Calculated properties

| Formula | Space group | Method | Interband contribution to ε2 at 3 eV | Interband contribution to ε2 at 5 eV |
|---|---|---|---|---|
| BaIn3Sn | Cmcm | r2SCAN meta-GGA | 14 | 4.5 |